{"compound": "wurtzite GaN", "space_group": "P63mc", "system": "Mg on Ga's site next to Zn on Ga's site, charge 0, spin 1, about Cs symmetry, nucleus: Ga with 4 N at 1.92 to 1.95 Å, 1.92 Å from the atom with the most spin, mean of 2 alike", "method": "PBEsol on HSE06 geometries", "remark": "probably depends on the cell's size; not a gapped ground state in this method; the isotropic part lacks core polarization", "isotropic ⁶⁹Ga hyperfine coupling a [MHz]": -34.0, "axial ⁶⁹Ga hyperfine coupling b (A∥ = a + 2b) [MHz]": -0.71}